Computed values

| Crystal | Symmetry | Case | Method | Remark | Result |
|---|---|---|---|---|---|
| surface-hydroxylated anatase TiO₂(001) (4.7 OH_t/nm²) | - | surface Ti atom (bonded to 5 O, and to Cl of the adsorbate; 1.6 Å below the adsorbate-free surface's top heavy atom) beside the adsorbed product of the step O-H* + TiCl4 → O-TiCl3* + HCl, at a coverage of 0.78/nm² | HSE06 ΔSCF on r²SCAN+rVV10 geometries | its lab check passed, but had no case like this; the real surface's full reconstruction is left out; the product may have lower forms; less sure for a transition metal in a compound | Ti 2p3/2 binding energy shift relative to the substrate peak -0.11 eV |
| the aqueous oxidation of the Si-Si bond of SiH3-SiH3 (a cluster model of silicon) by H2O2 with H3O⁺ | - | 3 further explicit waters, etchant at 1 mol/L, its parts already together, one-step oxidation | DLPNO-CCSD(T)/CBS//B3LYP-D4 plus ωB97M-V/SMD solvation | this method missed its lab check | maximum Gibbs energy rise from the reactants or any minimum to a later transition state at 25 °C 126.4 kJ/mol; log10 of the per-bond transition state theory rate in s⁻¹ at 25 °C with 1 M preformed etchant complex -9.4 |
| the aqueous cleavage of the Si-N bond of Si(NHSiH3)2F-NHSiH3 (a cluster model of silicon nitride) by H3PO4 | - | 3 further explicit waters, etchant at 1 mol/L, associative path | LC-ωPBE-D3(BJ)/SMD//B3LYP-D4 | this method missed its lab check; ωB97M-V's Si-N barriers are far below those from measured etch rates | maximum Gibbs energy rise from the reactants or any minimum to a later transition state at 25 °C 41.3 kJ/mol; log10 k (Eyring, per bond, k in s⁻¹, 25 °C, 1 M etchant) 5.6 |
| otherwise clean Si₀.₂₅Ge₀.₇₅(001)-(2×1) | - | reaction Cl* + H* → HCl(g) (recombinative desorption) at the two atoms of one dimer (Si-Cl and Si-H), 2.51 nm² surface cell | RPBE//r²SCAN+rVV10 | r2SCAN+rVV10 missed its lab check on barriers; a lower path may exist; no saddle was found; one random arrangement of the alloy | reaction barrier 2.24 eV |
| L12 Pt₃Lu | - | r2SCAN-optimized geometry | r²SCAN + spin-orbit coupling | - | G/A (ballistic) across (001) 0.645 ×10¹⁵ S/m²; G/A (ballistic) across (110) 0.667 ×10¹⁵ S/m²; G/A (ballistic) across (111) 0.690 ×10¹⁵ S/m² |
| Al(CH₂CHCH₂)(CH₃)₂ adsorbed on the Al/Ni-terminated NiAl(110) surface | - | - | r²SCAN+rVV10//rev-vdW-DF2 | the same calculation in rev-vdW-DF2 missed its lab check | energy of adsorption (negative = exothermic) -1.61 eV; reaction energy of formation from solid aluminum, gaseous CH₄ and gaseous H₂ 3.43 eV |
| Ru_4 supported on α-cristobalite SiO₂(101) at a surface NH₂ coverage of 4.9 nm⁻² | - | adsorbed without reacting with the surface | GGA-PBEsol | the same calculation in r2SCAN+rVV10 missed its lab check; may include a change of the surface itself; the surface is metastable, as it has a lower form; the flat form isn't level | energy of the heaped or upright form less the flat-lying form 0.06 eV |
| amorphous In-Ga-Zn oxide (In:Ga:Zn = 2:1:3) | - | O atom (neighbours Ga at 1.89 Å (which has 4 O), In at 2.14 Å (5 O), In at 2.24 Å (5 O), In at 2.32 Å (5 O); 2.71 Å from the defect) at interstitial H (charge -1; as H on metal; nearest metals Ga at 1.7 Å, Zn at 2.0 Å, Zn at 2.4 Å, Zn at 2.8 Å and Zn at 3.2 Å) | LAK on r²SCAN geometries | such values missed their lab check; a learned potential made the glass; usually not the lowest form at this charge; the sign means little, as η is near 1 | ¹⁷O quadrupole coupling constant (C_Q) -1.74 MHz; asymmetry η_Q of the quadrupole coupling tensor 0.93 |
| Ge–H bond oxidation by peracetic acid (PAA) in water for the GeH(SiH₃)(OH)-H cluster model of SiGe | - | +3 explicit H2O, 1 M etchant, 1-step oxidation | r²SCAN-D4/SMD//B3LYP-D4 | this method missed its lab check | relative Gibbs energy of the pre-reactive complex (25 °C, separated reactants as zero) 18.2 kJ/mol; ΔG_TS vs. isolated reactants (Ge–O + H–O formation, Ge–H + O–O scission, T = 25 °C) 57.2 kJ/mol; ΔG_PC relative to isolated reactants (T = 25 °C) -359.6 kJ/mol |
| a Mo vacancy near the interface of h-BN on monolayer MoS2 | - | 3.1 Å into the monolayer MoS2 from interface 2, at a site bonded to 6 S | HISS | one site in one model; one charge is only metastable; the carrier is trapped on other atoms nearby; not converged with the cell's size; a broken-symmetry spin state; the same calculation in HSE06 missed its lab check | +2/+1 transition energy above the valence-band top of single-layer MoS₂ -0.39 eV |
| wurtzite Al₀.₆₇Sc₀.₃₃N(0001) film sandwiched between two Pt(110) electrodes under short-circuit boundary conditions | - | 8 cation layers, ordered zigzag chains of the minority cation, mismatch taken up by straining the fcc Pt, abrupt interfaces, no domain walls | RPBE on r²SCAN+rVV10 geometries | the same calculation in HSE06 missed its lab check; the electrode is strained by up to 6.5% | E_C − E_F at the interface that the polarisation points away from 1.75 eV; Φ_n (P pointing toward the interface) 1.60 eV; hole barrier height for polarization directed away from the interface 1.12 eV; hole Schottky barrier height with polarization pointing toward the interface 1.26 eV |
| wz-GaN:Zn,Zr with 8.33% Zn and 8.33% Zr as percentages of all cation sites | - | no applied stress, one SQS realization with cell contents Ga₄₀Zn₄Zr₄N₄₈ | HSE06 | not checked against measurements | c-axis longitudinal acoustic velocity with piezoelectric stiffening 7.56 km/s |
| solid Zr(hmds)(C5H5)Cl2 | - | molecular crystal, space group P1̄, Z = 2 in the primitive cell, hypothetical structure based on the Ti analogue | PBE0-D4//rev-vdW-DF2 | the same calculation in rev-vdW-DF2 missed its lab check on differences between like compounds | static energy of sublimation ΔE_sub, phonons and molecular vibrations excluded 105.8 kJ/mol; sublimation enthalpy at 298 K, estimated as the static lattice energy magnitude minus 2RT 100.8 kJ/mol; van der Waals (D4) contribution to the static-lattice sublimation energy 113.9 kJ/mol |
| non-polar orthorhombic (Pbcn) HfO2 with V on 12.5% of the cation sites and compensating vacancies on 3.12% of the cation sites | - | stress-free, one quasi-random Hf27V4O64 cell | r²SCAN | not checked against measurements | calculated bandgap energy (counting any defect levels) 2.48 eV |
| sellaite (magnesium fluoride) | - | point defect Li_{Mg} | r²SCAN with HSE06 band edges + a polaron self-interaction correction | such peaks were too low in GaN; this method missed its lab check on levels | vertical emission energy for radiative electron capture by the 0 state 4.49 eV |
| Al self-diffusion along the Σ3 (111)[1-10] symmetric tilt grain boundary in fcc Al | - | - | GGA-PBEsol | the same calculation in r2SCAN missed its lab check | E_m(V_Al) along [11̄0] 0.59 eV; E_m(V_Al) along [112̄] 0.59 eV; activation energy for Al self-interstitial migration along [11̄0] 0.11 eV; activation energy for Al self-interstitial migration along [112̄] 0.11 eV |
| H-covered Si(111) with one adatom bound to each topmost Si | - | etch step (*Si)GeH2F + HF(g) + H2O(g) → *SiH + GeH2F2(g) + H2O(g) (HF breaking the last Ge-Si back bond, with H2O as the proton's relay), 1.15 nm² surface cell | r²SCAN+rVV10 | - | newly formed Si–H bond distance in the product state 1.50 angstrom |
| Al7BN8 | Cm | La on B's site, an ordered alloy | DD-RSH-CAM | less sure for a partly filled d or f shell | ε(2+/+) − E_v 0.37 eV; E_c − ε(2+/+) 5.54 eV |
| ruthenium aluminide (RuAl) | Pm3̄m | [11̄0] step on the (110) surface, single-layer height, without reconstruction | r²SCAN+rVV10 on rescaled PBEsol geometries | this method missed its lab check; not converged with the slab's thickness or the k-mesh | isolated-step energy per unit length (extrapolated from terrace widths of 6.0 to 14.9 Å) 48.8 meV/Å |
| am-InGaZnO₄ | - | Ga atom (bonded to 5 O; 2.88 Å from the defect) at interstitial H (charge -1; as a hydroxyl; nearest metals Zn at 2.5 Å, Zn at 2.6 Å, In at 2.6 Å, In at 2.8 Å and Ga at 2.9 Å) | r²SCAN | not checked against measurements; a learned potential made the glass; metals trap two of the electrons, and in HSE06 such forms are almost never as stable as charge +1; includes a lasting rearrangement of the glass; without the cell's charged background, about 0.2 eV higher per unit of positive charge; with the core hole its sign may differ | initial-state ΔBE(Ga 1s) vs. the Ga mean in the defect-free film 0.13 eV; Ga 1s binding energy shift in the initial-state approximation, relative to the same atom without the defect 0.02 eV |
| the gas-phase dissociation n-C3F7 → C2F4 + CF3 | - | parent molecule: heptafluoropropyl radical | r²SCAN-D4//ωB97X-D3(BJ) | not checked against measurements | ΔE_diss(0 K) 1.79 eV |
| atomic F adlayer on Mo(111) | - | surface cell area 1.2 nm² | r²SCAN+rVV10//rev-vdW-DF2 | may be too high, as it was run without spin | ΔE_f per adsorbate at 0.8 nm^-2 vs. F₂(g), mean -4.37 eV; ΔE_f per adsorbate at 2.5 nm^-2 vs. F₂(g), mean -4.52 eV; ΔE_f per adsorbate at 5.8 nm^-2 vs. F₂(g), mean -4.56 eV; ΔE_f per adsorbate at 8.3 nm^-2 vs. F₂(g), mean -4.44 eV; ΔE_f per adsorbate at 11.6 nm^-2 vs. F₂(g), mean -4.19 eV; ΔE_f per adsorbate at 14.1 nm^-2 vs. F₂(g), mean -4.00 eV |
| the gas-phase reaction GeH3(SiH3) → GeH2 + SiH4 | - | - | ωB97M(2)//PBE0-D3(BJ) | the same calculation in ωB97M-V missed its lab check; the saddle lies below the separated products | enthalpy of activation at 298 K (one step) 156.6 kJ/mol |
| second activated complex in the rupture of the Si–N bond of Si(NH₂)₃–NHSiF₃ (a cluster mimicking silicon nitride) by HF₂⁻ in aqueous medium | - | 3 further explicit waters, etchant at 1 mol/L, associative path; at this point: 2 H transfers | ωB97M-V/SMD//B3LYP-D4 | - | Si-N Wiberg bond order (bond to the leaving group) 0.55; IAO partial charge of the central Si 1.76 e; IAO partial charge of the leaving nitrogen atom -1.23 e |
| β-gallium oxide | - | point defect Fe_{Ga}, charge 0, spin 5/2, on the Ga site with 6 O at a mean 2.00 Å, about Cs symmetry, nucleus: Ga with 6 O at 1.94 to 2.07 Å, 3.05 Å from the atom with the most spin, mean of 2 alike | r²SCAN on HSE06 geometries | - | C_Q(⁶⁹Ga) 8.87 MHz; atomic spin population (Voronoi partitioning) 0.003 electrons |
| CsCl-type InRh | - | r2SCAN-optimized geometry | r²SCAN + spin-orbit coupling | the lattice has imaginary phonons at 295 K in one or more functionals | ⟨v_F⟩ 6.96 ×10⁵ m/s |
| gas-phase reaction AlMe3 → AlMe2 + Me | - | - | ωB97M(2)//PBE0-D3(BJ) | not checked against measurements | DH_298 (bond dissociation enthalpy) 351.7 kJ/mol |
| an O vacancy near the interface of amorphous HfO2 on amorphous InGa3Zn2O8 | - | 4.1 Å into the amorphous InGa3Zn2O8 from interface 1, at a site bonded to 1 Ga + 2 In | HSE06 | one site in one model; one charge is only metastable; the glass itself may hold the carrier; a nearby site is lower; a lower structure may be missing; this method missed its lab check | trap energy E_T − E_V for the +2/0 transition, with respect to the a-HfO₂ valence band 2.53 eV; CTL (+2/0) depth below the a-HfO₂ CBM 3.03 eV |
| titanium-doped HfO₂, monoclinic P21/c polymorph, 6.25% cation-site doping | - | film constrained in plane to the (001) net of the polar phase, biaxially strained by -2%, own lowest-energy orientation, alloy modeled by one Hf₃₀Ti₂O₆₄ SQS | r²SCAN+rVV10 | - | ECN of Ti 5.9; average first-shell bond length of Ti 2.000 angstrom; ECN of Hf 6.7; average first-shell bond length of Hf 2.106 angstrom; ECN of O 3.4; average first-shell bond length of O 2.099 angstrom |
| adsorbed Ta(NH₂)I₄ species on the N-terminated (101̄1) facet of ε-phase TaN | - | - | rev-vdW-DF2 | this method missed its lab check; some starts fell apart, so it may be short-lived | formation energy w.r.t. Ta(s) + HI(g) + NH₃(g) + H₂(g) -8.95 eV |
| single K adatom on free-standing pristine graphene | - | - | RPBE on r²SCAN+rVV10 geometries | not checked against measurements; assumes that the spin changes freely | penetration barrier through the sheet from the landing site 15.23 eV |
| the aqueous conversion of [Mn(NH3)6]³⁺ (octahedral, quintet) to [Mn(NH3)6]³⁺ (octahedral, triplet) | - | - | ωB97M-V/SMD//B3LYP-D4 with no outer waters | not checked against measurements | standard free energy change ΔG° at 25 °C 21.6 kJ/mol |